Computed values

Compound; Space group; Case; Functional; Remark; Result
OH/H-terminated Ge(100)-(2×1), one OH and one H per dimer with the OH all on one side of the row, with 0.8 OH per nm² replaced by Cl; -; lateral cell area of 1.28 nm²; r2SCAN+rVV10; -; number of broken back bonds per cell 0
H12Si108 model of a-Si:H with 10% H; -; reaction Si-H + NH3 → Si-NH2 + H2 of one molecule with one Si-H bond, one typical site, bond length 1.5 Å, first shell of attacked Si: H 1.50 Å, Si 2.30 Å, Si 2.32 Å, Si 2.32 Å, first shell of leaving H: 1 Si; PBE0-D3(BJ) on r2SCAN+rVV10 geometries; "barely checked against measurements; a learned potential made the glass; some cells of the glass have a lower form; probably about 0.2 eV too low, to judge by coupled cluster on molecules; the highest of 2 saddles"; saddle-point energy (isolated molecule + pristine glass taken as zero) 1.03 eV
CSi; P63mc, #186; Ni interstitial at the Si core of the vacancy-type Frank partial, 4H polytype, b = 1/4[0001], ξ along ⟨11-20⟩, faulted (0001) plane, lowest-energy core among those searched, 12.3 Å line length per defect; HSE06 on r2SCAN geometries; not checked against measurements; "most stable charge state at the dislocation core with the Fermi level at mid-gap 1 e; ground-state charge of the defect in bulk material away from the dislocation, E_F at the middle of the band gap 0.00 e; +2/+1 charge-state transition energy at the dislocation core, referenced to the bulk valence band edge 1.15 eV; +1/0 charge-state transition energy at the dislocation core, referenced to the bulk valence band edge 1.62 eV; (+2/+1) transition level above the bulk valence band maximum for the defect in bulk material 0.38 eV; (+1/0) transition level above the bulk valence band maximum for the defect in bulk material 0.70 eV"
AlRh; Pm-3m, #221; vacancy-mediated migration of Cd, Rh-site substitutional–vacancy pair, vacancy also on the Rh site; r²SCAN; "not checked against measurements; may not be converged with the cell's size"; solute–vacancy binding energy (positive = attractive) 0.24 eV
a shorted capacitor of tetragonal (P4mm) PbTiO3 (001) between Ir(001) electrodes; -; 16 cation planes thick, ending in TiO2 below and PbO above, fcc Ir strained to fit the film, abrupt single-domain model, polarized away from the top interface; RPBE on r2SCAN+rVV10 geometries; "not checked against measurements; carriers spilled into the film in r2SCAN+rVV10, so barriers and fields reflect a pinned band edge, not the interface"; through-thickness electric field in the film (positive along P, negative against it) -3.6 MV/cm
amorphous multicomponent oxide with In, Ga and Zn cations in a mole ratio of 3:2:1; -; O atom (bonded to 2 In and 1 Ga at 1.82 to 2.20 Å), undefected host, quenched structure no. 5; LAK on r2SCAN geometries; "such values missed their lab check; a learned potential made the glass; the sign means little, as η is near 1"; C_Q(¹⁷O) 3.92 MHz
hydroxyl-terminated α-Al2O3(0001) at a bridging OH coverage of 15.3 nm⁻²; -; "surface O atom (bonded to 2 Al, and to W of the adsorbate; accepting an H bond from O; level with the adsorbate-free surface's top heavy atom) beside the adsorbed product of the step O-WCl4* + H2O → O-WCl3(OH)* + HCl (earlier: WCl5 binds at O-H and loses Cl as HCl), adsorbed at an areal density of 0.73/nm²"; r2SCAN+rVV10; the product may have lower forms; "minimum O–Al bond length 1.86 Å; maximum bond distance r_max(O–Al) 1.97 Å; O(surface)-W(adsorbate) bond distance 1.89 Å; H···A hydrogen-bond length (accepted from O) 2.23 Å"
α-quartz SiO2; P3221; Ge on Si's site next to Zr on Si's site, charge -1, spin 1/2, about C1 symmetry, nucleus: Si with 4 O at 1.59 to 1.64 Å, 3.08 Å from the atom with the most spin; r2SCAN on HSE06 geometries; a lower, rearranged state exists; spin-up minus spin-down electron count in the atom's Voronoi cell 0.009 electrons
1T-HfS2; P-3m1, #164; Sr substituting for Hf (SrHf); HSE; -; "shortest Sr–S separation, defect charge +2 2.95 Å; off-centre displacement of the Sr atom at charge +2 2.16 Å; shortest Sr–S separation, defect charge 0 2.74 Å; off-centre displacement of the Sr atom at charge 0 1.37 Å; shortest Sr–S separation, defect charge -2 2.78 Å; off-centre displacement of the Sr atom at charge -2 0.04 Å"
single S adatom on bare CoSi2(111), ending in a Si-Co-Si trilayer; -; -; r2SCAN+rVV10; -; "shortest interatomic distance to Co at the equilibrium adsorption site (lowest in energy) 2.25 Å; height above the topmost atom of the clean surface at the most stable adsorption site 1.44 Å; Bader charge at the preferred adsorption site -1.00 e; abs(μ_spin) on the adatom (Hirshfeld, lowest site) 0.00 Bohr magnetons"
amorphous Ga-Zn oxide (Ga:Zn = 1:2); -; "O atom (bonded to 1 Ga and 3 Zn; to 1 Ga and 2 Zn without the defect; 3.01 Å from the defect) at interstitial H (charge -1; as a hydroxyl; nearest metals Zn at 2.4 Å, Zn at 2.4 Å, Zn at 2.7 Å, Zn at 2.9 Å and Ga at 3.3 Å)"; r²SCAN; "not checked against measurements; a learned potential made the glass; metals trap two of the electrons, and in HSE06 such forms are almost never as stable as charge +1; includes a lasting rearrangement of the glass; without the cell's charged background, about 0.2 eV higher per unit of positive charge; with the core hole its sign may differ"; "initial-state ΔBE(O 1s) vs. the O mean in the defect-free film 0.53 eV; initial-state oxygen 1s core-electron binding energy minus that of the same atom without the defect 0.27 eV"
atomic Si adsorbed on Al/Cu-terminated θ-CuAl2(101); -; -; r2SCAN+rVV10//rev-vdW-DF2; the same calculation in rev-vdW-DF2 missed its lab check; formation energy referenced to gas-phase SiH4 and H2 -0.05 eV
AsGa; -; N-Si pair (NAs–SiGa), charge 0, spin 1/2, about Cs symmetry, nucleus: Ga with 4 As at 2.44 to 2.51 Å, 4.3 Å from the atom with the most spin, mean of 2 alike; HSE; "this charge is never the stable one; probably depends on the cell's size; rough, as it's sensitive to the k-mesh; the isotropic part lacks core polarization"; "principal value of A(⁶⁹Ga) closest to zero 210 MHz; gallium-69 hyperfine parameter along the principal axis of second-strongest coupling 212 MHz; ⁶⁹Ga A-tensor eigenvalue of largest magnitude 225 MHz"
surface-hydroxylated m-ZrO2(-111) (4.5 OH_br/nm²); -; "C atom (bonded to H, C and N; one of 2 alike) of intact adsorbed 1,3-dimethylimidazol-2-ylidene, adsorbed at an areal density of 0.75/nm²"; r2SCAN+rVV10; a bond of the surface opens; "r(C-H) 1.08 Å; length of the C–C bond 1.35 Å; r(C-N) 1.37 Å; z − z(top heavy atom of the adsorbate-free surface) 3.4 Å"
breakdown of HfH(NH2) already adsorbed on Hf/N-terminated HfN(100) into HfH* and NH2*; -; -; optB88-vdW//rev-vdW-DF2; this method puts whole depositions too far uphill; ΔE_r (each adsorbed species calculated separately) 1.28 eV
gas-phase reaction Hf(MeCp)2(CH3)2 + cyclo[NHSiH2NHSiH2] → Hf(NHSiH2NHSiH2(cyclo[C(CH3)CHCHCHCH]))(MeCp)(CH3)2; -; "second reactant: a molecular model of a silazane ring of two Si; surface modeled: silicon nitride"; ωB97M-V//ωB97X-D3(BJ); "not checked against measurements; a structure keeps a stray imaginary mode; a lower saddle may exist"; activation enthalpy ΔH‡ at 298 K for the singlet pathway from isolated reactants 125.4 kJ/mol
amorphous carbon hydrogenated to 36 at.% H (model composition C96H54); -; reaction C=C + HCl → C(Cl)-CH of one molecule with one C=C bond, at one 1.37 Å bond picked for a low product, with the attacked C bonded to 1 H and 2 C, and the double bond's other C to 3 C at angles of 108° and 127° to the bond; PBE0-D3(BJ) on r2SCAN+rVV10 geometries; the glass is a bond-switching model; "calculated HOMO–LUMO gap at Γ of the initial molecule-free cell 3.67 eV; calculated HOMO–LUMO gap of the product cell at Γ 3.60 eV"
wurtzite GaN; P63mc; Pd on Ga's site, charge 0, spin 3/2, about C3v symmetry, nucleus: Ga with 4 N at 1.95 to 1.96 Å, 5.18 Å from the atom with the most spin; HSE; -; "C_Q(⁶⁹Ga) 3.45 MHz; η_Q 0.00; spin-up minus spin-down electron count in the atom's Voronoi cell 0.000 electrons; p-orbital spin population in the atom's PAW sphere -0.001 electrons"
bare AlN(10-10); -; ordered monolayer of the carboxylic acid C12H22O2 (R-COOH → RCOO* + H*, R = undec-10-enyl, H* on a surface anion); r2SCAN+rVV10 on rev-vdW-DF2 geometries; this kind of calculation missed its lab check; most stable coverage by energy per molecule (among 2.59, 3.24 and 4.32) 3.24 molecules/nm²
γ-InSe (R3m) with Cd on 6.25% of the In sites (1.1×10²¹ cm⁻³); -; bulk layered crystal, periodic array of neutral dopants, site beside 3 Se and 1 In (in its layer's lower half, along z), at the undoped r2SCAN+rVV10 lattice, site symmetry 3m, no spin-orbit coupling; HSE06 on r2SCAN+rVV10 geometries; not checked against measurements; calculated undoped band-gap energy E_g0 1.119 eV
hydroxylated wurtzite ZnO(0001), with 5.6 bridging OH per nm²; -; "surface Zn atom (bonded to H and 3 O; 1.4 Å below the adsorbate-free surface's top heavy atom) beside reacted B2H6 (rearranged), coverage 0.92 per nm²"; HSE06 ΔSCF on r2SCAN+rVV10 geometries; "its lab check passed, but had no case like this; the slab has an unscreened polarization field; the slab's own field lowers the top's lines by roughly 0.2 eV against the substrate's; its calibration, in a metal, may not carry over; other products may be lower"; E_B(Zn 2p3/2) (adsorbate-free surface E_vac = 0, calibrated to one experimental line) 1024.55 eV
2H-MoS2 (space group P63/mmc) with Te replacing 1% of the S atoms (3.7×10²⁰ cm⁻³); -; layered bulk, neutral dopants in a periodic supercell, undoped r2SCAN+rVV10 lattice parameters, without SOC; r2SCAN on r2SCAN+rVV10 geometries; not checked against measurements; cell volume times rms matrix element of the dopant potential between conduction states separated by 0.79 Å⁻¹ and lying 0.01 eV from the band edge 2 eV Å³
clean Ta(110); -; "surface Ta atom (bonded to 10 Ta, and to C of the adsorbate; level with the adsorbate-free surface's top heavy atom) beside the adsorbed product of the step AlMe2* → AlMe* + Me* (earlier: AlMe3 monomer dissociates at its bond to Me), adsorbed at an areal density of 0.81/nm²"; r2SCAN on r2SCAN+rVV10 geometries; the product may have lower forms; "Ta Bader charge (ground state) 0.19 e; final-state Bader charge of Ta, including the core-hole charge -0.52 e"
aqueous-phase reaction of H3PO4, aided by H3O⁺, with the silicon nitride model compound Si(NH2)F2-N(SiH3)2 to break the Si–N bond; -; extra explicit H2O: 3, etchant: 1 mol/L, preassociated, mechanism: associative; ωB97M-V/C-PCM//B3LYP-D4; this method missed its lab check; "Gibbs free energy of association of the separated reactants into the reactant complex at 25 °C 16.9 kJ/mol; G_rel of the 1st intermediate (adduct, T = 25 °C, referenced to separated reactants) -14.2 kJ/mol; Gibbs energy of the Si–O bond-forming transition state (TS2) at 25 °C measured from the reactants at infinite separation -8.9 kJ/mol; Gibbs free energy of the second intermediate (adduct) relative to the separated reactants at 25 °C -23.9 kJ/mol; G(TS3, H transfer) − G(isolated reactants) at 25 °C 6.4 kJ/mol; G(INT3, adduct) − G(separated reactants) at 25 °C -42.7 kJ/mol"